Computed values

Tm2Ni4ZnIn in Pmm2, (0 0 1) surface plane / learned potential, on a structure that it relaxed and DFT didn't / ΔE_S* (MLFF energy and relaxation, not DFT-relaxed) -2.57 eV